First-principles data

## 3C-SiC (space group F-43m), Pb on C's site
DFT (r2SCAN) results
remark: this charge state isn't settled
minimum Pb–Si interatomic distance in charge state +3: 2.40 angstrom
magnitude of the Pb displacement from its lattice site for defect charge +3: 0.01 angstrom
minimum Pb–Si interatomic distance in charge state +2: 2.35 angstrom
magnitude of the Pb displacement from its lattice site for defect charge +2: 0.05 angstrom

## diamond cubic Si, Pb_{Si} defect
DD-RSH-CAM results
remark: this charge state isn't settled
minimum Pb–Si interatomic distance in charge state +1: 2.57 angstrom
magnitude of the Pb displacement from its lattice site for defect charge +1: 0.06 angstrom